Computed values

Within DFT-LDA, KHF2 in C2/m (on the lattice of TlHF2) is found to have a calculated minimum direct band gap of 6.551 eV. ordered Ca₂AlGeAs₀.₅P₀.₅ in #6 was studied in r²SCAN, where its ΔHf equals -0.89 eV atom⁻¹.